Simulation summary

- tetragonal KInTe2 (I4/mcm), start: r²SCAN: GW (G0W0@r2SCAN) calculated energy gap 2.15 eV
- trigonal Ti5Rh6In (P-3m1): r2SCAN+rVV10 volumetric mass density 8.94 g/cm3, decomposition energy ΔEd (compound minus competing phases) 23 meV per atom, cohesive energy per atom 5.95 eV per atom, electronic density of states at the Fermi level N(EF) 1.03 per eV per atom
- hexagonal ZrAgCd (P63/mmc): r²SCAN volumetric mass density 8.80 g/cm3, decomposition energy ΔEd (compound minus competing phases) -1 meV per atom, cohesive energy per atom 3.33 eV per atom, electronic density of states at the Fermi level N(EF) 0.46 per eV per atom
- orthorhombic MgPdAl (Imma), (101) surface: r²SCAN specific surface energy 1.25 J/m^2
- orthorhombic Sr3Cu4Ge4 (Immm): r²SCAN volumetric mass density 5.84 g/cm3, decomposition energy ΔEd (compound minus competing phases) 30 meV per atom, cohesive energy per atom 3.75 eV per atom, electronic density of states at the Fermi level N(EF) 0.40 per eV per atom
- orthorhombic CoTh2N3 (Immm): r²SCAN Wulff shape elongation 1.15, degree of flatness of the equilibrium particle shape 1.1, percentage area of the main crystallographic form in the equilibrium habit 31 %, mean surface energy of the equilibrium morphology 1.447 J/m^2, formation energy of a 5 nm nanoparticle -1.269 eV per atom, sphericity (Wulff construction) 0.93
- orthorhombic Mg2HgTe3 (Cmc21): r2SCAN+rVV10 magnetization M 0.00 Bohr magnetons per atom
- monoclinic K3Nb2S11 (C2/c): r2SCAN+rVV10 magnetization M 0.00 Bohr magnetons per atom
- tetragonal BaS3 (P-421m): r²SCAN volumetric mass density 3.85 g/cm3, decomposition energy ΔEd (compound minus competing phases) -28 meV per atom, cohesive energy per atom 4.01 eV per atom; vs experiment: density = 3.94 g/cm³ (single crystal, X-ray density, X-ray diffraction)
- Bi2Sn3Te6 (R-3m), (0001) surface: RPBE energy of oxygen adsorption with the revised Perdew–Burke–Ernzerhof (RPBE) functional 1.99 eV, energy of sulfur adsorption with the revised Perdew–Burke–Ernzerhof (RPBE) functional 1.05 eV, oxygen adsorption energy minus sulfur adsorption energy calculated with the RPBE functional 0.94 eV
- rhombohedral MgAl2Se4 (R-3m): G0W0 with spin-orbit coupling calculated energy gap 2.90 eV
- tetragonal Zn2SnSiP4 (I-4), zinc self-interstitial: r2SCAN, against HSE06's band edges donor ionization energy 0.65 eV, deepest defect transition level, from the nearer of the VBM and CBM 0.65 eV